First-principles data

orthorhombic ordered Hf0.5Ti0.5Te2 in Imma, Nb(Hf), site fraction 1/4 by PBEsol => substitutional energy 1.32 eV
Cu3P2O8 in R3, Ge substituting for P (site 2 of 2), 1 in 4 by r²SCAN (remark: not the ground state) => substitutional energy 3.59 eV
Fe4Co2Pt5Ni5 in Amm2, Ag substituting for Pt (next to 2 Co, 4 Fe, 2 Ni and 4 Pt), 1 in 10 by r²SCAN+rVV10 (remark: doubtful: it includes the strain energy of another functional's geometry) => substitutional energy 1.31 eV
tetragonal ordered Sn0.25Si0.25Ge0.5 in P-4m2, Pb(Si) (site 1 of 2), site fraction 1/8 by LDA => substitutional energy 0.38 eV
rhombohedral Ba3W2O9 in R-3m, Sr(Ba) (site 1 of 2), site fraction 1/12 by PBEsol => substitutional energy 0.00 eV
wurtz-stannite Ag2CdGeS4, W(Ag), site fraction 1/8 by rev-vdW-DF2 (remark: doubtful: it includes the strain energy of another functional's geometry) => substitutional energy 2.42 eV
rhombohedral Zr3V2C5 in R-3m, Hf(Zr) (site 2 of 2), site fraction 1/12 by PBEsol (remark: doubtful: the cell isn't fully relaxed) => substitutional energy -0.22 eV
monoclinic CuSn2Sb3 in Cc, Pb(Sn) (site 2 of 2), site fraction 1/12 by BEEF-vdW (remark: doubtful: it includes the strain energy of another functional's geometry) => substitutional energy 0.35 eV
tetragonal LaVO4 in I41/amd, Cu(V), site fraction 1/6 by r²SCAN+D3(BJ) => substitutional energy 11.63 eV
orthorhombic ordered Cd0.875Zn0.125S in Amm2, Ga(Cd) (site 2 of 5), site fraction 1/14 by SevenNet-0 (machine-learned potential) => substitutional energy -0.26 eV
orthorhombic ordered Mg0.75Hg0.25Se in Pmn21, Zn(Hg), site fraction 1/4 by MACE-MPA-0 (machine-learned potential) => substitutional energy -0.96 eV
corundum-type In2S3, Au(In), site fraction 1/12 by SevenNet-0 (machine-learned potential) => substitutional energy 2.00 eV
tetragonal Ni8In2P in P4/mmm, Se(P), site fraction 1/4 by PET-OMAD-S (machine-learned potential) => substitutional energy 1.70 eV
tetragonal BaSn2Ge2 in I4/mmm, Sr(Ba), site fraction 1/5 by optB88-vdW (remark: doubtful: it includes the strain energy of another functional's geometry) => substitutional energy 0.52 eV
trigonal TiSi2 in P3212, Bi(Si), site fraction 1/18 by r²SCAN+SOC (remark: doubtful: it includes the strain energy of another functional's geometry) => substitutional energy 2.24 eV
Ir2Si in Pnma, Fe substituting for Si, 1 in 8 by MACE-MPA-0 (machine-learned potential) => substitutional energy 1.80 eV